Calculated properties

monoclinic monopotassium oxalate (KHC2O4) [P21/c, No. 14] by r2SCAN+rVV10 → gap slope with pressure -74.8 meV/GPa, calculated gap slope with log volume 1.51 eV, calculated least direct gap slope with log volume 1.60 eV, hydrostatic bulk modulus 20.2 GPa
trigonal ordered WTe0.5SeS0.5 [P3m1, No. 156] by r2SCAN+rVV10 → gap slope with pressure 6.1 meV/GPa, calculated gap slope with log volume -0.24 eV, calculated least direct gap slope with log volume -1.56 eV, hydrostatic bulk modulus 39.2 GPa
antifluorite dipotassium selenide by r2SCAN+rVV10 → gap slope with pressure 116 meV/GPa, calculated gap slope with log volume -2.16 eV, calculated least direct gap slope with log volume -3.03 eV, hydrostatic bulk modulus 18.6 GPa
monoclinic CeRb2Cl8 [C2/m, No. 12] by r2SCAN+rVV10 → gap slope with pressure -178 meV/GPa, calculated gap slope with log volume 1.13 eV, calculated least direct gap slope with log volume 1.10 eV, hydrostatic bulk modulus 6.3 GPa
tetragonal TiMnSr3O7 [I4mm, No. 107] by r2SCAN+U → gap slope with pressure 27.7 meV/GPa, calculated gap slope with log volume -4.23 eV, calculated least direct gap slope with log volume -4.23 eV, log moment slope with log volume 0.45, hydrostatic bulk modulus 153 GPa
HoMn2O5 [Pbam] by r2SCAN+U (remark: 4f levels left out; 4f moments left out) → gap slope with pressure 6.6 meV/GPa, calculated gap slope with log volume -1.15 eV, calculated least direct gap slope with log volume -1.05 eV, log moment slope with log volume 0.28, hydrostatic bulk modulus 173 GPa
hexagonal InSrAsO [P63mc, No. 186] by r²SCAN → gap slope with pressure 72.8 meV/GPa, calculated gap slope with log volume -4.09 eV, calculated least direct gap slope with log volume -4.09 eV, hydrostatic bulk modulus 56.2 GPa
triclinic TlN2O6 [P1, No. 1] by r²SCAN → gap slope with pressure 53.7 meV/GPa, calculated gap slope with log volume -0.53 eV, calculated least direct gap slope with log volume 0.01 eV, hydrostatic bulk modulus 9.8 GPa
monoclinic CaAg2Se2O6 [C2/m, No. 12] by r²SCAN → gap slope with pressure 74.7 meV/GPa, calculated gap slope with log volume -4.31 eV, calculated least direct gap slope with log volume -4.81 eV, hydrostatic bulk modulus 57.7 GPa
Bi2PdO4 [P4/ncc] by r²SCAN → gap slope with pressure -0.2 meV/GPa, calculated gap slope with log volume 0.01 eV, calculated least direct gap slope with log volume -0.45 eV, hydrostatic bulk modulus 55.3 GPa
orthorhombic K4P21I [Cmcm, No. 63] by r2SCAN+rVV10 → gap slope with pressure -154 meV/GPa, calculated gap slope with log volume 2.83 eV, calculated least direct gap slope with log volume 2.23 eV, hydrostatic bulk modulus 18.4 GPa
hexagonal LiEu4C3N6I3 [P63/mmc, No. 194] by r²SCAN → gap slope with pressure -25.2 meV/GPa, calculated gap slope with log volume 1.16 eV, calculated least direct gap slope with log volume 1.16 eV, log moment slope with log volume 0.01, hydrostatic bulk modulus 45.9 GPa
LiYbP4O12 [C2/c] by r²SCAN → gap slope with pressure 24.9 meV/GPa, calculated gap slope with log volume -1.46 eV, calculated least direct gap slope with log volume -1.45 eV, log moment slope with log volume 0.01, hydrostatic bulk modulus 58.9 GPa
Ca5Ga2As6 [Pbam] by r²SCAN → gap slope with pressure 4.2 meV/GPa, calculated gap slope with log volume -0.23 eV, calculated least direct gap slope with log volume -0.15 eV, hydrostatic bulk modulus 54.2 GPa
monoclinic C15H12ClNO2 [C2, No. 5] by r2SCAN+rVV10 → gap slope with pressure -135 meV/GPa, calculated gap slope with log volume 1.49 eV, calculated least direct gap slope with log volume 1.19 eV, hydrostatic bulk modulus 11.0 GPa
triclinic Sc6NiBr10 [P-1, No. 2] by r2SCAN+rVV10 → gap slope with pressure -52.1 meV/GPa, calculated gap slope with log volume 1.51 eV, hydrostatic bulk modulus 28.9 GPa
rhombohedral Ti2SnP3O12 [R-3c, No. 167] by r2SCAN+U → gap slope with pressure -6.1 meV/GPa, calculated gap slope with log volume 0.82 eV, log moment slope with log volume 0.52, hydrostatic bulk modulus 134 GPa
triclinic Nb2NiTe2O10 [P-1, No. 2] by r2SCAN+U → gap slope with pressure -27.4 meV/GPa, calculated gap slope with log volume 1.85 eV, calculated least direct gap slope with log volume 1.94 eV, log moment slope with log volume 0.01, hydrostatic bulk modulus 67.6 GPa
3R-silver iron oxide by r2SCAN+U → gap slope with pressure -6.4 meV/GPa, calculated gap slope with log volume 0.92 eV, log moment slope with log volume 0.06, hydrostatic bulk modulus 143 GPa
triclinic RbSbS2 [P-1, No. 2] by r2SCAN+rVV10 → gap slope with pressure -51.9 meV/GPa, calculated gap slope with log volume 1.09 eV, calculated least direct gap slope with log volume 0.16 eV, hydrostatic bulk modulus 21.0 GPa
tetragonal FeSr2O3Br [P4/nmm, No. 129] by r2SCAN+U+rVV10 → gap slope with pressure -0.1 meV/GPa, calculated gap slope with log volume 0.00 eV, calculated least direct gap slope with log volume -0.09 eV, log moment slope with log volume 0.02, hydrostatic bulk modulus 45.1 GPa
trigonal GaNiTeO6 [P-31c, No. 163] by r2SCAN+U → gap slope with pressure -21.1 meV/GPa, calculated gap slope with log volume 3.00 eV, calculated least direct gap slope with log volume 3.10 eV, log moment slope with log volume 0.25, hydrostatic bulk modulus 142 GPa
tetragonal rubidium tetrafluoroaurate(III) (RbAuF4) [I4/mcm, No. 140] by r²SCAN → gap slope with pressure -15.2 meV/GPa, calculated gap slope with log volume 0.33 eV, calculated least direct gap slope with log volume 0.20 eV, hydrostatic bulk modulus 21.5 GPa
Ni5P6TeO24 [R3] by r2SCAN+U → gap slope with pressure 9.0 meV/GPa, calculated gap slope with log volume -1.05 eV, calculated least direct gap slope with log volume -1.05 eV, log moment slope with log volume 0.58, hydrostatic bulk modulus 116 GPa